Simulation summary

At the rev-vdW-DF2 level, SiHCl on Rh(111) (remark: this method missed its lab check) shows an energy of formation from SiH4(g), HCl(g) and H2(g) of -2.68 eV.

At the HSE06 on r2SCAN+rVV10 geometries level, monolayer In2S3 in the α-In2Se3 structure (in a form with sixfold metals and the middle anion centred (AbCaB), on the polar form's lattice) (remark: not checked against measurements) shows an energy difference ΔE with respect to the polar phase of 130.22 meV per 5-atom cell.

At the r2SCAN level, a vacancy of Ga in β-Ga2O3 (C2/m) (on the Ga site with 4 O neighbours at a mean 1.84 Å, net spin 2 μB at charge -1 and 1 μB at charge -2, in a metastable form at charge -1) (remark: one charge is never the lowest (negative U)) shows a ΔQ (-1/-2) of 2.05 amu^½ Å and a ΔR_max between charge states -1 and -2 of 0.12 Å.

At the PBEsol level, the Σ7 (321)[-111] symmetric tilt grain boundary in fcc Au (remark: the same calculation in r2SCAN missed its lab check) shows a specific grain boundary energy of 0.482 J/m^2.

According to LAK on r2SCAN geometries, an In atom (neighbours O at 2.06, 2.10, 2.11, 2.13 and 2.20 Å; nearest metal In at 3.13 Å; 5.08 Å from the defect) at an O vacancy (charge +1; the missing O was bonded to 1 In, 1 Ga and 1 Zn; nearest metals Ga at 1.9 Å, Zn at 2.3 Å, In at 2.6 Å, Zn at 3.0 Å and In at 3.5 Å) in amorphous In-Ga-Zn oxide (In:Ga:Zn = 4:2:3) (remark: not checked against measurements; a learned potential made the glass; it may ionize in a larger cell; the isotropic part lacks core polarization; this form is never the stable one in HSE06) has an a_iso(¹¹⁵In) of 45.5 MHz, a principal ¹¹⁵In hyperfine coupling constant of least magnitude of 43.6 MHz, a ¹¹⁵In hyperfine coupling tensor principal component (intermediate in magnitude) of 44.0 MHz and a largest-magnitude eigenvalue of the In-115 hyperfine matrix of 49.0 MHz.

At the transition-state theory on r2SCAN+rVV10 level, the reaction EtOH → C2H5O* + H* (by C-H scission; EtOH = ethanol) on clean Mo(110) (supercell area 1.12 nm², p_gas = 10 Pa) (remark: this method missed its lab check on sticking probabilities; with estimated vibrations) shows a log10 of the attempt frequency for reaction from the adsorbed state in s⁻¹ at 250 °C of 13.0 and a common logarithm of the forward reaction rate coefficient (per second, from the adsorbed state) at 250 °C of 7.8.

According to B2GP-PLYP-D3(BJ)//ωB97X-D3(BJ), the gas-phase electron-impact dissociative ionization PF5 + e⁻ → F⁺ + PF4 + 2e⁻ (remark: not checked against measurements) has a thermodynamic energy threshold E_thr at 0 K of 22.88 eV.

According to r2SCAN with HSE06 band edges, Li at an interstitial site in periclase (magnesium oxide) (under the most favourable growth conditions for the dopant, Δμ_Li = -0.04 eV relative to the elemental phase) (remark: a lower state may be missing; not checked against measurements) has an energy of formation for net charge +1 with the electron chemical potential at the VBM of -1.28 eV and an energy of defect formation with the Fermi level at the gap centre of 1.99 eV.

At the LDA level, Ti-alloyed polar Pca2₁ Hf0.5Zr0.5O2 with Ti on 6.25% of cation sites (lattice-matched to the polar phase's (001) plane under -2% biaxial strain, own minimum-energy orientation, cation disorder from a single Hf15Zr15Ti2O64 SQS) (remark: not checked against measurements) shows a min(apc, bpc, cpc) of 4.876 Å, an intermediate pseudocubic lattice parameter of 5.082 Å and a maximum pseudocubic lattice parameter of 5.201 Å.

According to PBEsol + Boltzmann transport with a constant mean free path, Ca2Ir2Si (C2/c) (r²SCAN geometry, b < c < a setting) (remark: not checked against measurements) has a relative resistivity change in a transverse magnetic field (orbital effect, averaged over three axes, B times mean free path of 100 T nm) of 1.7 %, a relative resistivity change in a transverse magnetic field (orbital effect, averaged over three axes, B times mean free path of 1000 T nm) of 47 %, an orbital magnetoresistance with field parallel to current (average of three axes, B times mean free path = 100 T nm) of 0.92 % and an orbital magnetoresistance with field parallel to current (average of three axes, B times mean free path = 1000 T nm) of 25 %.

According to r2SCAN+rVV10, perovskite SrTiO3 with 1 Sc for Ti and 1 F for O in 8 formula units (lowest arrangement found, stress-free, space group Cm, pseudocubic axes a ≤ b ≤ c) (remark: not checked against measurements; the cell is polar, so this may be a frozen ferroelectric's response; omits the quantum motion that keeps real SrTiO3 non-polar; includes local shifts around the defects) has a point-charge polarization with formal ionic charges of 11.5 μC/cm2.

At the transition-state theory on optB88-vdW//r2SCAN+rVV10 level, the reaction [C4H9N]H* + HfCl4 → [C4H9N]HfCl3* + HCl at a full inhibitor layer of butylamine (bound by BuNH2 → C4H10N* + ½ H2; 2.5 per nm²) on clean Ru(0001) (supercell area 1.57 nm², p_gas = 10 Pa) (remark: not checked against measurements; from a constrained structure, not a true saddle; the products lie above the transition state; with estimated vibrations) shows a common logarithm of the forward reaction rate coefficient (per second, from the adsorbed state) at 250 °C of -2.9.